Simulation summary

| compound | space group | case | theory | remark | result |
|---|---|---|---|---|---|
| cleavage of SiH₂I₂* into SiHI₂* + H* on a NbSi₂(101̄2) slab terminated by Si and pre-covered by 7.8 CH₃ per nm² | - | 1.53 nm² of surface per periodic cell | RPBE//rev-vdW-DF2 | the surface itself rearranges; the layer rearranges into a higher form than its reference, and a lower one may exist; may include a further rebuilding of the surface; any barrier to entering the layer is left out | energy of the activated complex relative to the reactant in the gas phase 2.39 eV |
| reaction Rh(cyclo[CH2CHCHCHCHCH])(MeCp)* → Rh(MeCp)* + cyclo[CH2CHCHCHCHCH]* on Rh(111) | - | - | harmonic transition-state theory on RPBE//rev-vdW-DF2 | an adsorbate's ring lies on the surface, and has nearly left its metal; the barrier may be too low, as DFT didn't follow the whole path; the barrier may be far too high, as the path may not begin at the reactant's lowest pose | base-10 logarithm of the forward reaction rate constant in s⁻¹ at 200 °C 7.2; base-10 logarithm of the forward reaction rate constant in s⁻¹ at 300 °C 8.2; base-10 logarithm of the forward reaction rate constant in s⁻¹ at 400 °C 8.9 |
| a-InZnO (In:Zn = 5:1) | - | O atom (bonded to 2 In and 2 Zn at 1.94 to 2.12 Å), sample 4, generated by quenching, no defect introduced | r²SCAN with semicore states | such values missed their lab check; a learned potential made the glass | nuclear quadrupole coupling constant C_Q of ¹⁷O 2.33 MHz |
| otherwise H-terminated Si(001)-2×1 | - | band of the antisymmetric deformation of SiH3 bonded to C (2 modes per cell) at the reacting site after the step Si2H6(g) → SiH3* + SiH3* (at the two atoms of one dimer (bare Si and bare C)), cell covering 2.4 square nanometres | PBEsol | the product may have lower forms | intensity-weighted band center in the harmonic approximation 889 1/cm |
| amorphous Ga-Zn oxide (Ga:Zn = 1:2) | - | O atom (bonded to 1 Ga and 2 Zn; 3.53 Å from the defect) at an O vacancy (charge +2; the missing O was bonded to 4 Zn; nearest metals Zn at 2.2 Å, Zn at 2.6 Å, Zn at 2.8 Å, Ga at 3.1 Å and Zn at 3.3 Å) | r2SCAN | not checked against measurements; a learned potential made the glass; includes a lasting rearrangement of the glass; without the cell's charged background, about 0.2 eV higher per unit of positive charge; with the core hole its sign may differ | initial-state O 1s binding energy relative to the average for oxygen in the defect-free film -0.69 eV; initial-state oxygen 1s core-electron binding energy minus that of the same atom without the defect 0.08 eV |
| the gas-phase dissociative electron attachment e⁻ + Mg(OH)(dmap) → Mg(OH)⁻ + dmap | - | dmap: 1-dimethylamino-2-propoxo | r²SCAN-D4//ωB97X-D3(BJ) | not checked against measurements | thermochemical reaction threshold ΔE(0 K) 3.43 eV |
| alpha-Al2O3 | R-3c | Ga on Al's site next to interstitial Cu, charge +2, spin 1/2, about C1 symmetry, nucleus: Cu with 6 O at 1.90 to 2.04 Å and 2 Al at 2.24 to 2.25 Å, part of the defect and with the most spin | HSE06 | transition-metal guests' couplings missed their lab check; the orbital term is left out, and may be large | dipolar ⁶³Cu hyperfine coupling A_dip (A∥ = A_iso + 2A_dip) 273 MHz |
| splitting of an AlI adsorbate into aluminum and iodine adatoms on the Ni₂Al₃(101̄1) face terminated by its aluminum layer | - | - | rev-vdW-DF2 | - | stretched Al-I bond length in the TS geometry (bond breaking) 3.04 Å; imaginary frequency of the transition state (magnitude, rigid slab) 24 1/cm; q_Bader(ads) at the TS -0.49 e; zero-point energy correction to the forward activation energy -0.01 eV |
| (100)-oriented Si₀.₅Ge₀.₅ with every surface dimer passivated as Si–OH and Ge–H, on alternate sides of the dimer row | - | etch step (*GeH)(*Si)2Si(OH) + HF(g) + H2O(g) → (*GeH)(*Si)SiF(OH) + *SiH + H2O(g) (HF breaking the Si-Si back bond, with H2O as the proton's relay), initial coordination shell of Si: O at 1.66 Å, two Si at 2.35 and 2.36 Å, Ge at 2.47 Å, rupture of the 2.35 Å bond, supercell area 1.22 nm² | rev-vdW-DF2//r²SCAN+rVV10 | not checked against measurements; one random arrangement of the alloy; other bonds change too | overall reaction energy (isolated reactants to isolated products) -0.63 eV; final-state energy relative to the separated reactants (products still adsorbed) -1.07 eV |
| orthorhombic Ni₂Si | Pnma, No. 62 | vanadium dopant on a Ni site, energetically preferred site among the inequivalent ones | RPBE on r²SCAN geometries | not checked against measurements | dissolution energy of V with elemental bulk V and Ni as reference states 0.57 eV |
| H/Mo(100) penetration TS | - | most weakly bound H adatom at a coverage of 10.1 atoms/nm² (8 per cell), the rest remaining adsorbed, between its most stable surface site and its most stable subsurface site within 2.15 Å of the surface | rev-vdW-DF2 | the saddle leads to a state with another adatom moved | smaller of the two hydrogen normal-mode frequencies transverse to the reaction path with the host immobilized 1547 1/cm; H vibrational frequency (higher of two transverse modes, frozen lattice) 1723 1/cm |
| interstitial H in amorphous In-Si-Zn oxide (In:Si:Zn = 3:1:2) | - | charge -1, as a hydroxyl whose O is bonded to In at 2.14 Å, In at 2.30 Å, In at 2.44 Å, with the next O 2.26 Å from H | r2SCAN | a learned potential made the glass; this method's wavenumbers just missed their lab check | harmonic O–H stretch wavenumber 3642 1/cm; O-H bond length 0.971 Å; Bader charge on H 0.58 e |
| hexagonal La₂O₃ | - | Fe dopant on a La site (Fe_La), total spin moment of 4 μB in the -1 charge state and 3 μB in the -2 charge state | DD-r²SCAN | it has rearranged away from the named sites; from an extrapolated curve; such values missed their lab check | Franck–Condon relaxation energy in charge state -2 after a vertical transition from charge state -1 1.53 eV |
| GaN | - | Sc dopant on a Ga site paired with a B dopant on a Ga site (Sc_Ga–B_Ga), charge +1, spin 1/2, about Cs symmetry, nucleus: Ga with 4 N at 1.92 to 2.03 Å, 5.22 Å from the atom with the most spin, mean of 2 alike | HSE06 | - | nuclear quadrupole coupling constant (NQCC) of gallium-69 21.3 MHz; EFG asymmetry parameter η 0.23; Voronoi spin population of the atom 0.000 electrons; p-projected spin magnetization within the atom's PAW sphere 0.001 electrons; atomic d spin population ρ_d (PAW sphere) 0.001 electrons |
| a-InZnO (In:Zn = 1:3) | - | O atom (bonded to 1 In and 3 Zn; 2.86 Å from the defect) at an O vacancy holding one H (charge +1; as H on metal; the missing O was bonded to 1 In and 3 Zn; nearest metals Zn at 1.8 Å, In at 2.1 Å, Zn at 2.5 Å, Zn at 2.6 Å and Zn at 2.9 Å) | LAK on r²SCAN geometries | such values missed their lab check; a learned potential made the glass | nuclear quadrupole coupling constant C_Q of ¹⁷O 3.20 MHz |
| aqueous oxidation of the Si-H bond of Si(SiH3)(CH3)(OH)-H (a cluster model of silicon with carbon) by peracetic acid | - | stepwise oxidative pathway, 1 M etchant, 3 added explicit waters | ωB97M-V/C-PCM//B3LYP-D4 | this method missed its lab check | log₁₀(k_TST/s⁻¹) per bond (25 °C, [etchant] = 1 M) -7.4 |